Computed values

We ran r²SCAN+rVV10 on K3OI(110) (Pm-3m) on a ZnPdF6(01-12) (R-3) substrate and found that its work of separation is 1.24 J/m^2, its smallest cross-interface atomic separation is 2.52 Å and its interface dipole Δ is -5.68 eV.

We ran r²SCAN+rVV10 on I4/mcm CsN3(101) on P63mc ZnO(10-10) and found that its work of separation is 0.734 J/m^2, its smallest cross-interface atomic separation is 2.13 Å and its interface dipole Δ is -1.93 eV.